Calculated properties

Co1 Ir1 O6 Pt1 in P$\bar{3}$1c, no. 163 by r²SCAN+U => E$_f$ -0.85 eV/atom
LiNbO3-type ZnTiO$_3$ in R3c, no. 161 by r²SCAN => magnitude of the Ti quadrupole coupling constant 10.9 MHz, highest nuclear quadrupole resonance frequency of titanium 2.33 MHz, main component V$_{zz}$ of the EFG tensor at O -2.67 ×10²¹ V/m², EFG asymmetry parameter η at the O site 0.73, magnitude of the O quadrupole coupling constant 1.65 MHz, highest nuclear quadrupole resonance frequency of oxygen 0.457 MHz
Ca1 Cd1 Cl6 Li2 in R3, no. 146 by r²SCAN+SOC => SOC-induced valence-band spin splitting 31 meV, conduction-band spin splitting 0.00 meV
C4 N1 Zr5 in R$\bar{3}$m, no. 166 by r²SCAN => unscreened plasma frequency 4.06 eV, rms band velocity at the Fermi level 6.92 ×10⁵ m/s, ρ$_{0λ}$ product 22.7 ×10⁻¹⁶ Ω m², lowest plasma frequency ω$_p$ 3.19 eV, maximum plasma energy ħω_p 4.44 eV, product of bulk resistivity and mean free path (ρ$_{0λ}$) along the optimal axis 19.7 ×10⁻¹⁶ Ω m²
Fr2B2S5 in Cmcm by r²SCAN+rVV10 shifted to the HSE06 gap => n$_∞$ 1.92, ε$_{inf}$ 3.68, refractive index at 589 nm 1.98, optical anisotropy Δn in the long-wavelength limit 0.395, 589 nm birefringence 0.461, Abbe's number 19
Pd8 Sc2 Si1 in Immm, no. 71 by r²SCAN => Sc 3d orbital occupancy per atom 1.7, centre of gravity of the occupied Sc 3d states with respect to the Fermi energy -2.68 eV, Pd 4d orbital occupancy per atom 9.3, centre of gravity of the occupied Pd 4d states with respect to the Fermi energy -3.05 eV, Si 3p orbital occupancy per atom 2.7, centre of gravity of the occupied Si 3p states with respect to the Fermi energy -4.22 eV
MgFe2O4 in Cmcm by HSE => calculated band gap E$_g$ 2.66 eV
Mo1 Se2 Te2 W1 in P$\bar{6}$m2, no. 187 by r²SCAN+rVV10 => DOS effective mass m$_d$* of the conduction band 2.0 m₀, N$_C$ (300 K) 7e+19 cm^-3, energy separation to the next conduction band 1.08 eV, effective mass of holes 0.79 m₀, DOS effective mass m*$_{DOS}$ (holes) 1.5 m₀, effective density of states for holes at room temperature 4.6e+19 cm^-3